r2SCAN run on amorphous In-Ga-Zn oxide (In:Ga:Zn = 1:2:1), Ga atom (bonded to 4 O; to 5 O without the defect; 3.68 Å from the defect) at interstitial H (charge -1; as a hydroxyl; nearest metals Ga at 2.3 Å, Zn at 2.3 Å, In at 2.6 Å, Ga at 2.8 Å and Ga at 3.0 Å) (remark: not checked against measurements; a learned potential made the glass; it may ionize in a larger cell; metals trap two of the electrons, and in HSE06 such forms are almost never as stable as charge +1; without the cell's charged background, about 0.2 eV higher per unit of positive charge; with the core hole its sign may differ) finished: initial-state Ga 1s binding-energy shift (relative to its element's mean in the defect-free film) = 0.11 eV, initial-state Ga 1s binding-energy shift (relative to the same atom without the defect) = 0.05 eV
r2SCAN+rVV10//rev-vdW-DF2 run on adlayer of atomic Ir on Ir(111), 1.03 nm² surface supercell (remark: not checked against measurements) finished: mean formation energy per adsorbate (1.0 per nm², against Ir(s)) = 1.93 eV, mean formation energy per adsorbate (15.5 per nm², against Ir(s)) = -0.01 eV
transition-state theory on HSE06-D3(BJ)//r2SCAN+rVV10 run on hydroxylated monoclinic HfO2(-111) surface with terminal and bridging OH densities of 2.3 and 2.3 nm⁻², respectively, reaction O-H* + HfBr4 → O-HfBr3* + HBr (first ligand exchange), surface cell area 1.31 nm² (remark: r2SCAN+rVV10 missed its lab check on barriers; a lower path may exist; other bonds change too; the products lie above the transition state) finished: log10 of the rate constant of crossing the barrier in s⁻¹ (from the adsorbed state, 100 °C) = 2.8, log10 of the rate constant of crossing the barrier in s⁻¹ (from the adsorbed state, 200 °C) = 4.9, log10 of the rate constant of crossing the barrier in s⁻¹ (from the adsorbed state, 300 °C) = 6.2, log10 of the rate constant of crossing the barrier in s⁻¹ (from the adsorbed state, 400 °C) = 7.2
optB88-vdW//rev-vdW-DF2 run on orthorhombic ScSi(010) surface (Cmcm), outer planes as cut: Sc/Si/Si/Sc at depths of 0.0/0.6/2.2/2.7 Å, axes: 4.0 × 9.9 × 3.7 Å (remark: not checked against measurements) finished: work function = 2.97 eV
r2SCAN run on melt-quenched amorphous InGaZnO4 (quench rate 3 K/ps), O atom (neighbours Ga at 1.82 Å (which has 3 O), Zn at 1.89 Å (4 O), In at 2.18 Å (6 O); 3.0 Å from the defect) at an O vacancy holding one H (charge 0; as H on metal; the missing O was bonded to 1 In, 1 Ga and 2 Zn; nearest metals Ga at 1.8 Å, Zn at 2.1 Å, In at 2.4 Å, Zn at 2.5 Å and Ga at 3.5 Å) (remark: not checked against measurements; a learned potential made the glass; it may ionize in a larger cell; this form is never the stable one in HSE06) finished: isotropic ¹⁷O hyperfine coupling = -45.7 MHz, principal ¹⁷O hyperfine value (smallest in size) = -33.3 MHz, principal ¹⁷O hyperfine value (middle in size) = -33.8 MHz, principal ¹⁷O hyperfine value (largest in size) = -70.0 MHz
rev-vdW-DF2 run on cyclo[C(C)CCCHCHCH](ads) on Ru(10-15) (remark: this method missed its lab check) finished: formation energy (against CH4(g) and H2(g)) = 6.57 eV
ωB97X-D3(BJ) run on transition state of the gas-phase reaction Al(CH3CH(CH3)O)(CH3)2 + Si(O)(OSiH3)3 → Al(CH3CH(CH2)O)(CH3)2 + Si(OH)(OSiH3)3, doublet path; second reactant: a molecular model of a non-bridging oxygen, which is an Si-O radical; surface modeled: silica finished: C-H distance (breaking bond) = 1.24 Å, C-H Mayer bond order (breaking bond) = 0.69, O-H distance (forming bond) = 1.39 Å, O-H Mayer bond order (forming bond) = 0.25
optB88-vdW//rev-vdW-DF2 run on elementary step SiBrCl2* → SiBrCl* + Cl* on Si-terminated MoSi2(10-11) (hexagonal phase) (remark: the same calculation in rev-vdW-DF2 missed its lab check; the surface itself rearranges) finished: activation barrier from the adsorbed reactant = 0.34 eV
HSE06 on r2SCAN geometries run on a-In2O3, In atom (bonded to 5 O; 3.64 Å from the defect) at interstitial H (charge +1; as a hydroxyl; nearest metals In at 2.9 Å, In at 2.9 Å, In at 2.9 Å, In at 3.1 Å and In at 3.1 Å) (remark: such values missed their lab check, which had only other elements; a learned potential made the glass) finished: quadrupole coupling C_Q of ¹¹⁵In = 108 MHz
LAK on r2SCAN geometries run on non-crystalline In-Zn oxide of metal composition In:Zn = 1:1, In atom (bonded to 6 O; 2.67 Å from the defect) at interstitial H (charge -1; as a hydroxyl; nearest metals In at 2.3 Å, In at 2.7 Å, Zn at 2.8 Å, In at 2.8 Å and Zn at 3.0 Å) (remark: such values missed their lab check, which had only other elements; a learned potential made the glass; it may ionize in a larger cell; metals trap two of the electrons, and in HSE06 such forms are almost never as stable as charge +1; includes a lasting rearrangement of the glass) finished: quadrupole coupling C_Q of ¹¹⁵In = -108 MHz
B2GP-PLYP-D3(BJ)//ωB97X-D3(BJ) run on gas-phase ion-pair formation e⁻ + As2 → As⁺ + As⁻ + e⁻, parent molecule: diarsenic (remark: not checked against measurements; an atom's spin-orbit lowering may be too small) finished: thermochemical threshold energy at 0 K = 12.83 eV
r2SCAN-D4//ωB97X-D3(BJ) run on gas-phase ion-pair formation e⁻ + NHEt → MeCH=NH⁺ + H⁻ + e⁻, parent molecule: ethylaminyl radical (remark: not checked against measurements) finished: thermochemical threshold energy at 0 K = 9.76 eV
r2SCAN run on cubic RuAl (Pm-3m), fully relaxed (110)[001] shear deformation (remark: run without spin, though a magnetic state lies lower at the highest stress) finished: strain energy (at 1.4% shear strain) = 1.1 meV/atom, strain energy (at 3.5% shear strain) = 6.7 meV/atom, strain energy (at 7% shear strain) = 26.6 meV/atom, strain energy (at 10.5% shear strain) = 58.2 meV/atom, strain energy (at 14% shear strain) = 99.5 meV/atom, strain energy (at 17.5% shear strain) = 147.6 meV/atom
HSE06 run on tetragonal perovskite PbTiO3, Pb-site Zr (Zr_Pb) finished: emission width at 300 K (hole capture at charge +1) = 0.65 eV
PBE0-D3(BJ)//ωB97X-D3(BJ) run on reaction WO2(NH2)(g) + e⁻ → WO2⁻(g) + NH2(g) (remark: not checked against measurements) finished: thermochemical threshold energy at 0 K = 2.56 eV
PBEsol run on tetragonal La2NiGa10 (I4/mmm), r2SCAN-optimized geometry finished: product ρλ of resistivity and mean free path (constant mean free path, along a) = 21.8 ×10⁻¹⁶ Ω m², product ρλ of resistivity and mean free path (constant mean free path, along c) = 54.2 ×10⁻¹⁶ Ω m², product ρλ of resistivity and mean free path (constant mean free path, from the conductivity's mean over directions) = 27.3 ×10⁻¹⁶ Ω m²